Computed values

Compound & Symmetry & Method & Result \\
\hline
RbNpV2O8 & C2/m, monoclinic & r2SCAN+U & magnetisation 0.10 T \\
Sc2CoNi & P4/mmm, tetragonal & r²SCAN & interband ε2 (3 eV) 13; interband ε2 (5 eV) 9.3 \\
Cs2Li2NpS4 & C2/m, monoclinic & r2SCAN+rVV10 & quadrupole coupling size (Li) 0.054 MHz; highest NQR line (Li) 0.031 MHz \\
La2Ga3Al3 & P-6m2, hexagonal & r²SCAN & electrons per atom (filled shells, La 5d) 2.4; band centre from the Fermi level (filled shells, La 5d) -1.96 eV; electrons per atom (filled shells, La 4f) 0.1; band centre from the Fermi level (filled shells, La 4f) -1.33 eV; electrons per atom (filled shells, Ga 4s) 1.1; band centre from the Fermi level (filled shells, Ga 4s) -5.94 eV \\